Simulation summary

| Crystal | Space group | Case | Theory | Remark | Result |
|---|---|---|---|---|---|
| delafossite InCuO2 | R-3m | Nb atom occupying an In lattice site, 14.3% Nb doping | PBEsol+DMFT | - | maximum PM-phase persistent d-shell moment 1.643 μ_B; largest instantaneous d-shell magnetic moment 2.001 μ_B |
| Ni4CoFe | Pm | - | HSE06 | - | magnetic moment per atom 1.3 μB/atom |
| ZnBeTe2(11-20) surface | P3m1 | 10.3-Å-thick slab | PBEsol+D3(BJ) | - | VBM depth below vacuum 5.3 eV |
| PtZn2Al | P63/mmc | neutral Pt-on-Zn antisite, 32-atom cell | vdW-DF-cx | - | near-Fermi-level density of states (DOS, window half-width ≈ 0.4 eV) 0.250 states/eV per atom |
| InGa2Te2Se | Cm | sheet, 2 layers | r2SCAN+D3(BJ) | - | VBM depth below vacuum 5.2 eV |
| Ga2CuIr2MnTi2 | P-4m2 | neutral antisite Ir on the Cu sublattice, pure-element reservoirs, 32-atom supercell | SCAN+rVV10 | doubtful: it includes the strain energy of another functional's geometry | ΔEf -0.8 eV |
| tetragonal AlNaH4(101) surface | - | 9.0-Å-thick slab | r2SCAN | - | VBM depth below vacuum 5.9 eV |
| tetragonal WBaO4 | - | Ce atom occupying a W lattice site, 1-in-4 replacement | rVV10+U | - | net spin magnetisation per cell 2.001 μ_B; maximum local spin moment 0.361 μ_B |